{"formula": "fergusonite YNbO4", "sg": "C2/c", "case": "Zr substituting for Nb, 1 in 4", "xc": "r²SCAN", "substitutional energy [eV]": 1.0}
{"formula": "ferroelectric NbLiO3", "case": "(11-20)-oriented surface, d_slab = 10.4 Å", "xc": "r²SCAN", "remark": "doubtful: it includes the strain energy of another functional's geometry", "γ_surf [J/m²]": 1.2}
{"formula": "NiCoSi4", "sg": "Imma", "case": "neutral silicon vacancy (next to 1 Co and 3 Ni), 24-atom host supercell, chemical potentials taken from the elemental phases", "xc": "PET-OMat-S (machine-learned potential)", "E_f [eV]": 1.8}
{"formula": "ZrHfBa2O6", "sg": "P4/mmm", "case": "arsenic-for-oxygen substitution (next to 2 Hf), site fraction 1/18", "xc": "RPBE", "remark": "doubtful", "total spin moment per cell [μB]": 0.500, "largest local spin magnetic moment μ_spin [μB]": 0.314}